Computed values

Crystal	Symmetry	Theory	Result
Mn2Pd3Ni	C2/m	PBEsol	net spin moment 1.5 μB/atom
KLaNb2O6	C2/m	SevenNet-l3i5+D3(BJ) (machine-learned potential)	lowest optical-branch frequency at the BZ center (negative for an imaginary mode) -93.75 cm⁻¹